Calculated properties

According to r²SCAN, barium bismuth niobate [Cmc21] has an electric field gradient Vzz at Ba of -1.04 ×10²¹ V/m², an EFG asymmetry parameter η at the Ba site of 0.86, an unsigned quadrupole coupling constant (QCC) of Ba of 5.92 MHz, a highest NQR transition frequency for Ba of 3.31 MHz, an electric field gradient Vzz at Bi of -55.3 ×10²¹ V/m² and an EFG asymmetry parameter η at the Bi site of 0.37. At the r²SCAN+U level, Rb6ZnCoO5 (rubidium zinc cobalt oxide) [Cm] shows a cell volume per atom of 22.3 Å³/atom. According to GW (G0W0@r²SCAN), Ag9BS6 [P1] has a calculated smallest direct gap of 1.18 eV, a quasiparticle residue at the top of the valence band of 0.74, a quasiparticle weight at the conduction band minimum of 0.77, a calculated band gap in the presence of spin-orbit coupling of 1.12 eV and a calculated spin-orbit-corrected direct band-gap energy of 1.17 eV. According to HSE, CuMnGaS4 (copper manganese gallium sulfide) [P4122] has a calculated bandgap energy of 0.74 eV. At the r²SCAN+rVV10 level, BaAg2SnSb2 (barium silver tin antimonide) [P-3m1] shows a ΔEf of -0.39 eV/atom. According to r²SCAN, Nb4ZnC2S [P-6m2] has a real part of the dielectric function at 633 nm of -3.7 and an imaginary part of the dielectric constant at a wavelength of 633 nm of 16. At the r²SCAN level, Au2Al [Pnma] shows a DOS at EF with SOC of 0.21 per eV per atom. At the r²SCAN level, the Sc-Zr-Fe compound ScZr2Fe3 [P4/mmm] shows a worst-axis resistivity scaling figure of merit ρ0 × λ of 58.7 ×10⁻¹⁶ Ω m². At the r²SCAN+rVV10 level, Ca2HgSb [Amm2] shows an ε″ (interband, 0.5 eV) of 4.8, an ε″ (interband, 0.75 eV) of 3.5, an ε″ (interband, 1 eV) of 2.9, an ε″ (interband, 1.25 eV) of 3.4, an ε″ (interband, 1.5 eV) of 5.5 and an ε″ (interband, 2 eV) of 14. At the r²SCAN level, the Ti-Rh-Al compound TiRh4Al5 [P4/mmm] shows an elastic stiffness constant C11 of 325 GPa, an elastic stiffness constant C12 of 106 GPa, an elastic stiffness constant C13 of 132 GPa, an elastic stiffness constant C33 of 236 GPa, an elastic stiffness constant C44 of 125 GPa and an elastic stiffness constant C66 of 109 GPa. At the r²SCAN+rVV10 shifted to the HSE06 gap level, K2CuSb [Cmcm] shows a calculated offset of the absorption onset above the band gap of 0.47 eV, an energy at which direct absorption first reaches 10 per micrometre of 2.53 eV, an α_direct at λ = 589 nm of 0.52 per μm and a η_max of an ideal 0.5 μm thick solar cell (direct transitions only) of 15.3 %. According to r²SCAN+rVV10, C18H16Cl2 [P-1] has an energy above the hull (EAH) of 159 meV per atom, a cohesive energy of 5.00 eV/atom and a mass density of 1.45 g/cm³. According to r²SCAN, the Ba-Sr-Pd-Ga compound BaSrPd2Ga2 [P-3m1] has a number of 5p electrons per barium atom in filled states of 5.9, a DOS-weighted average of E − EF over occupied Ba 5p states of -13.85 eV, a number of 4d electrons per palladium atom in filled states of 9.4, a DOS-weighted average of E − EF over occupied Pd 4d states of -3.16 eV, a number of 4s electrons per gallium atom in filled states of 1.5 and a DOS-weighted average of E − EF over occupied Ga 4s states of -6.27 eV. According to r²SCAN, Sr2ScGaS5 [Cmc21] has a ΔEf of -1.97 eV/atom. At the r²SCAN level, La4Sn2P (lanthanum tin phosphide) [C2/m] shows a number of 5p electrons per tin atom in filled states of 2.9, a DOS-weighted average of E − EF over occupied Sn 5p states of -1.75 eV, a number of 3p electrons per phosphorus atom in filled states of 3.7 and a DOS-weighted average of E − EF over occupied P 3p states of -2.72 eV. According to r²SCAN, YPdAu2 [Fmmm] has a nearest-neighbour Au–Au distance of 2.83 Å and a dNN(Y–Pd) of 2.83 Å. At the r²SCAN level, SrLaAgZn [P4mm] shows a worst-axis resistivity scaling figure of merit ρ0 × λ of 61.3 ×10⁻¹⁶ Ω m². According to r²SCAN + spin-orbit coupling, C14H17NO [P-1] has a SOC-induced valence-band spin splitting of 0.00 meV, a valence-band spin-splitting coefficient α of 0.00 eV Å, a conduction-electron spin splitting of 0.00 meV and a conduction-band spin-splitting constant α of 0.00 eV Å. According to r²SCAN, rhombohedral barium titanate has a B/G of 2.22, a longitudinal acoustic velocity of 5.56 km/s, a shear sound velocity of 2.95 km/s, a vm of 3.29 km/s, a T_Debye of 417 K and a lower limit of lattice thermal conductivity of 1.2 W m⁻¹ K⁻¹. In the lab, BaTiO3 (P4mm) shows a longitudinal speed of sound of 5.65 km/s (293 K, sample density 5.5 g/cm3) and a transverse speed of sound of 3160 m/s (298 K, poled ceramic, constant D (piezoelectrically stiffened)). According to r²SCAN+rVV10, NaGa4I5 (sodium gallium iodide) [I4/m] has a ΔEf of -0.51 eV/atom. According to r²SCAN, SrSi7P10 [P1] has an elastic stiffness constant C11 of 138 GPa, an elastic stiffness constant C12 of 30.0 GPa, an elastic stiffness constant C13 of 21.8 GPa, an elastic stiffness constant C22 of 108 GPa, an elastic stiffness constant C23 of 35.1 GPa and an elastic stiffness constant C33 of 111 GPa. According to r²SCAN, the Ca-La-Ir-Al compound CaLaIr2Al [Imm2] has an electric field gradient Vzz at Ca of -3.26 ×10²¹ V/m², an EFG asymmetry parameter η at the Ca site of 0.43, an unsigned quadrupole coupling constant (QCC) of Ca of 3.21 MHz, a highest NQR transition frequency for Ca of 0.675 MHz, an electric field gradient Vzz at La of -12.1 ×10²¹ V/m² and an EFG asymmetry parameter η at the La site of 0.41. At the r²SCAN level, CaPbGeO5 [C2/c] shows an energy separation between the two highest valence bands of 0.16 eV. At the r²SCAN level, the La-Pt-Au compound La2PtAu [Amm2] shows a width of the hyperbolic region of 0.00 eV and an average interband ε₂ between 800 and 2500 nm of 25.